Calculated properties

| Formula | Space group | Case | Method | Remark | Result |
|---|---|---|---|---|---|
| Hf<sub>2</sub>TaNb<sub>3</sub>C<sub>6</sub> | No. 164 | - | r2SCAN+SOC | - | density of states within about 0.4 eV of the Fermi level 0.309 states/eV per atom |
| V3Si | C2 | Ga substituting for Si, 1 in 8 | DFT (PBEsol) | - | density of states within about 0.4 eV of the Fermi level 0.913 states/eV per atom |
| ordered PtSe<sub>1.6</sub>Te<sub>0.4</sub> | No. 156 | neutral Pt-site vacancy (site 1 of 5), supercell size: 45 atoms | HSE06+D3(BJ) | - | density of states within about 0.4 eV of the Fermi level 0.215 states/eV per atom |
| Fe<sub>5</sub>CoNi<sub>4</sub> | No. 123 | substitutional Zn on the Fe site (site 2 of 3), x_Zn = 20% | HSE06 hybrid DFT | doubtful: the cell isn't fully relaxed | density of states within about 0.4 eV of the Fermi level 0.295 states/eV per atom; spin polarisation near the Fermi level -23.88 %; net spin moment of the cell 18.23 μB; largest spin moment on one atom 3.449 μB |
| Cu8Sn3 | C2/m | - | DFT (PBEsol) | - | density of states within about 0.4 eV of the Fermi level 0.302 states/eV per atom |
| BaTi<sub>4</sub>O<sub>6</sub> | No. 123 | substitutional Hf on the Ti site (4-fold site), substituted fraction x = 1/12 | N12 | - | density of states within about 0.4 eV of the Fermi level 0.440 states/eV per atom |
| MgZr<sub>3</sub> | No. 59 | neutral Mg-site vacancy, supercell size: 32 atoms | SCAN | - | density of states within about 0.4 eV of the Fermi level 1.121 states/eV per atom |
| Ta<sub>5</sub>Al<sub>3</sub> | No. 65 | - | DFT-LDA | - | density of states within about 0.4 eV of the Fermi level 0.624 states/eV per atom |
| Ta<sub>8</sub>Co | No. 139 | - | r2SCAN meta-GGA | - | density of states within about 0.4 eV of the Fermi level 0.946 states/eV per atom |
| Mg<sub>2</sub>Ir<sub>2</sub>Si | No. 127 | - | HISS | - | density of states within about 0.4 eV of the Fermi level 0.276 states/eV per atom |
| Nb2VPd9 | P4/mmm | neutral Nb vacancy, 24-atom cell | r2SCAN meta-GGA | doubtful | density of states within about 0.4 eV of the Fermi level 0.512 states/eV per atom; spin polarisation near the Fermi level 36.08 % |
| Sc5NO5 | C2/m | - | vdW-DF3-opt1 | - | density of states within about 0.4 eV of the Fermi level 0.247 states/eV per atom |
| SnGe<sub>2</sub> | No. 8 | substitutional As on the Ge site (site 6 of 8), substituted fraction x = 1/24 | DFT-LDA | - | density of states within about 0.4 eV of the Fermi level 0.165 states/eV per atom |
| Ti<sub>2</sub>Ag | No. 139 | substitutional Ru on the Ag site, substituted fraction x = 1/9 | HISS | - | density of states within about 0.4 eV of the Fermi level 0.359 states/eV per atom |
| Fe<sub>5</sub>Co<sub>7</sub> | No. 156 | substitutional Ir on the Co site (site 7 of 7), x_Ir = 4.76% | r2SCAN meta-GGA | - | density of states within about 0.4 eV of the Fermi level 0.966 states/eV per atom; spin polarisation near the Fermi level -65.19 % |
| LaYBi | P4/nmm | neutral Y vacancy, 24-atom cell | HSE06 hybrid DFT | - | density of states within about 0.4 eV of the Fermi level 0.692 states/eV per atom |